First-principles data

compound & system & theory & remark & lattice thermal conductivity κ$_{L}$ at 300 K for a boundary mean free path of 20 nm [W/m·K] & lattice thermal conductivity κ$_{L}$ at 300 K for a boundary mean free path of 100 nm [W/m·K] & lattice thermal conductivity κ$_{L}$ at 300 K for a boundary mean free path of 1000 nm [W/m·K] \\
\hline
4H-SiC & Ni$_{\mathrm{C}}$ defect, 1×10²⁰ cm⁻³ neutral defects on carbon k sites in 4H, averaged over crystal directions & r²SCAN + T-matrix and Boltzmann transport & this method missed its lab check & 21.7 & 39.6 & 59.2 \\